First-principles data

formula  symmetry  theory  result  experimental value
zinc-blende ZnS  -  GGA-PBEsol  G_VRH 34.58 GPa; Young's modulus E in the Hill approximation 90.43 GPa; elastic tensor component C11 106.5 GPa; elastic tensor component C12 64.21 GPa; elastic tensor component C44 48.11 GPa  shear modulus = 31.5 GPa (cubic), Young's modulus = 74.5 GPa (Cleartran), C11 = 104.62 GPa (cubic, single crystal, 298 K, constant E), C12 = 64.4 GPa (zincblende), C44 = 44.8 GPa (zincblende)
Ag2Y  Fd-3m  PET-OMat-S (machine-learned potential)  G_VRH 16.49 GPa; Young's modulus E in the Hill approximation 45.70 GPa; elastic tensor component C11 84.60 GPa; elastic tensor component C12 57.49 GPa; elastic tensor component C44 18.80 GPa; Poisson's ratio (Voigt–Reuss–Hill average) 0.386  -